First-principles data

When SrTiRh (P4/nmm) is calculated with DFT (r2SCAN), the reflectance (λ = 450 nm) is 43 %, the reflectance (λ = 550 nm) is 47 %, the reflectance (λ = 633 nm) is 47 % and the reflectance (λ = 650 nm) is 48 %.
We ran DFT (r2SCAN) on Y2AuSe (Cmcm) and found that its worst-axis ρ0λ is 65.6 ×10⁻¹⁶ Ω m².
We ran DFT (r2SCAN) on Y3Ir2CuAl3 (P-62m) and found that its theoretical band gap with SOC is 0.00 eV.
When NaMnCl4 (C2/c) is calculated with r2SCAN+U+rVV10, the magnetization M is 0.0 μB per atom.
When Ba3Mn2S7 (I4/mmm) is calculated with DFT (r2SCAN), the plasma energy ħω_p is 2.50 eV, the RMS Fermi velocity is 3.97 ×10⁵ m/s, the product of electrical resistivity ρ and carrier mean free path λ is 35.9 ×10⁻¹⁶ Ω m², the lowest plasma frequency ωp is 0.62 eV, the maximum Drude plasma frequency is 3.03 eV and the product of resistivity and electron mean free path along the most favourable axis is 25.0 ×10⁻¹⁶ Ω m².
When Au2Ga (P21/m) is calculated with DFT (r2SCAN), the mean interband ε″ (800–2500 nm) is 36.
We ran hybrid DFT (HSE06) on AgZnPO4 (silver zinc phosphate) (I-4) and found that its theoretical Eg is 3.8 eV.
We ran DFT (r2SCAN) on AuVSe2 (P6_3/mmc) and found that its average on-site plus induced spin moment μs per V is 1.42 μ_B.